DFT results

With DFT (r2SCAN), we obtain for Sr2La10Ga10HfSiO36 [P3] a magnetic moment of 0.00 μ_B/atom.

With r²SCAN+rVV10, we obtain for MoTe3O12 [P-1] a magnetic moment of 0.00 μ_B/atom.

With DFT (r2SCAN), we obtain for ε-InNi a magnetic moment of 0.00 μ_B/atom.

With DFT (r2SCAN), we obtain for CaSc6Bi3 [P4mm] a magnetic moment of 0.21 μ_B/atom.

Calculations on Zr₈Te [P6̄m2] with DFT (r2SCAN) yield a magnetic moment of 0.13 μ_B/atom.

Calculations on Hg₃Ti₃B₄ [P3̄m1] with DFT (r2SCAN) yield a magnetic moment of 0.00 μ_B/atom.

Calculations on V₁₁TiB₈C₄ [Cmmm] with DFT (r2SCAN) yield a magnetic moment of 0.00 μ_B/atom.

Calculations on InAuTa₆ [P4/mmm] with DFT (r2SCAN) yield a magnetic moment of 0.00 μ_B/atom.

With r²SCAN+rVV10, we obtain for SnAl₂Mg₃Te₈ [P4̄] a magnetic moment of 0.00 μ_B/atom.

With DFT (r2SCAN), we obtain for Al₂Sr₂SiO₇ [P4̄2₁m] a magnetic moment of 0.00 μ_B/atom.

Calculations on Ti2Co [I4/mcm] with DFT-PBEsol yield a magnetic moment of 0.00 μ_B/atom.

With DFT (r2SCAN), we obtain for Ti₅Si₄ [Pnma] a magnetic moment of 0.00 μ_B/atom.

Calculations on ordered In₀.₅Al₀.₅O [R3̄m] with DFT (r2SCAN) yield a magnetic moment of 0.00 μ_B/atom.

Calculations on ordered Ga₀.₈₇₅Al₀.₁₂₅Sb [F4̄3m] with r²SCAN+rVV10 yield a magnetic moment of 0.00 μ_B/atom.

With DFT (r2SCAN), we obtain for Ti4Ta9V5Ge6C12 [P3m1] a magnetic moment of 0.00 μ_B/atom.

Calculations on Cd₄Pb₃Te₅F₄ [P4̄m2] with r²SCAN+rVV10 yield a magnetic moment of 0.00 μ_B/atom.

With r²SCAN+rVV10, we obtain for La13P12Br3 [I4/m] a magnetic moment of 0.00 μ_B/atom.

Calculations on Hf3Ta2C4 [P-3m1] with DFT (r2SCAN) yield a magnetic moment of 0.00 μ_B/atom.

Calculations on Ta₃N [Fddd] with DFT (r2SCAN) yield a magnetic moment of 0.00 μ_B/atom.

Calculations on B₁₃CN [P2₁/m] with r²SCAN+rVV10 yield a magnetic moment of 0.00 μ_B/atom.

With DFT (r2SCAN), we obtain for Os₃Hf₂Er [P4/mmm] (remark: 4f moments left out) a magnetic moment of 0.00 μ_B/atom.

With DFT (r2SCAN), we obtain for Ta₄CN [P3̄m1] a magnetic moment of 0.00 μ_B/atom.

Calculations on Sc6In2N [Fm-3m] with DFT (r2SCAN) (remark: the magnetic order is undecided) yield a magnetic moment of 0.24 μ_B/atom.

With DFT (r2SCAN), we obtain for Zr₂Mg₂N [P3̄m1] a magnetic moment of 0.00 μ_B/atom.

With DFT (r2SCAN), we obtain for VW4B3 [P4/mbm] a magnetic moment of 0.00 μ_B/atom.

With DFT (r2SCAN), we obtain for TiRh3IrAl [P4/mmm] a magnetic moment of 0.00 μ_B/atom.

With DFT (r2SCAN), we obtain for Fe5Co4Al [P4/mmm] a magnetic moment of 2.11 μ_B/atom.

With DFT (r2SCAN), we obtain for Os₅Ti₂Zr₂Sc [P4/mmm] a magnetic moment of 0.00 μ_B/atom.

Calculations on PaLiN₂ [I4₁/amd] with DFT (r2SCAN) yield a magnetic moment of 0.00 μ_B/atom.

Calculations on SrPbCdO4 [Pmc21] with DFT (r2SCAN) yield a magnetic moment of 0.00 μ_B/atom.

With DFT (r2SCAN), we obtain for Zr2Ta2SiB6 [P-6m2] a magnetic moment of 0.00 μ_B/atom.

With DFT (r2SCAN), we obtain for Ba₃O₂Te [I4/mmm] a magnetic moment of 0.00 μ_B/atom.